1. reaction SiH2I2* → SiHI2* + H* on Si-terminated ZrSi2(021) (axes c < a < b): r2SCAN+rVV10//rev-vdW-DF2 (remark: not checked against measurements) reaction energy with each species adsorbed separately -1.44 eV